First-principles data

The etch step (*Ge)3Ge(CH3) + H2O(g) → (*Ge)2Ge(CH3)(OH) + *GeH (H2O breaking the Ge-Ge back bond) on Ge(111), with one H on each top Ge atom (1.25 nm² cell) was studied in r2SCAN+rVV10, where its Ge-O distance at the transition state (a bond that the reaction forms) equals 1.93 Å, its Ge-H distance at the transition state (a bond that the reaction forms) equals 1.72 Å, its oxygen–hydrogen separation in the transition state for the bond that breaks equals 1.24 angstrom, its TS bond distance of the Ge–Ge bond cleaved in the reaction equals 3.52 angstrom and its lower bound for the imaginary wavenumber at the transition state equals 686 cm-1.